## AcBiOF4 (P3m1, trigonal)
DFT (r2SCAN) results
computed bandgap energy: 5.38 eV

## Zn3MnVN4 (C2, monoclinic)
DFT (r2SCAN) results
remark: the magnetic order is undecided
maximum magnetic moment on an individual atom: 3.55 μB
volume magnetization μ_0M: 0.00 T
magnitude of the spin polarization at the Fermi level: 0.00 %
FM stabilisation energy against the most favourable competing order: -117 meV per magnetic atom

## EuTiCr3As5 (P3m1)
DFT (r2SCAN) results
total magnetic moment per atom: 0.00 Bohr magnetons per atom

## VRu3Si2 (P-3m1, trigonal)
DFT (r2SCAN) results
volume per atom: 12.7 A^3/atom

## Sn2GeAs4 (R-3)
r²SCAN+rVV10 results
total magnetic moment per atom: 0.00 Bohr magnetons per atom

## Ca3TiO5 (Pnma, orthorhombic)
DFT (r2SCAN) results
total magnetic moment per atom: 0.00 Bohr magnetons per atom

## V2MoO6 (P2_1/c, monoclinic)
r²SCAN+U results
total magnetic moment per atom: 0.44 Bohr magnetons per atom

## Sr2InAlO5 (Pbcm, orthorhombic)
DFT (r2SCAN) results
density ρ: 5.16 g/cm³
E_hull (compound itself excluded from the hull): 12 meV per atom
cohesion energy: 5.47 eV/atom

## NbIrCu(013) (Pnma, orthorhombic)
DFT (r2SCAN) results
work function: 4.52 eV

## PtSe (P4_2/mmc, tetragonal)
DFT (r2SCAN) results
computed minimum direct energy gap: 0.35 eV

## SrCoN (Cmcm, orthorhombic)
DFT (r2SCAN) results
E_form: -0.58 eV/atom

## AgAsTeO6 (P-31c, trigonal)
DFT (r2SCAN) results
volume per atom: 12.8 A^3/atom

## PtSnS2 (C2/c, monoclinic)
r²SCAN+rVV10 results
computed minimum direct energy gap: 0.62 eV

## Sr3LaNb3O12 (R3, rhombohedral)
r²SCANh results
computed minimum direct energy gap: 4.72 eV
density ρ: 5.75 g/cm³
E_hull (compound itself excluded from the hull): 5 meV per atom

## chalcopyrite CuAlTe2(110)
DFT (r2SCAN) results
ionisation energy: 5.16 eV

## YPt6In2 (R3m, rhombohedral)
DFT (r2SCAN) results
E_form: -0.63 eV/atom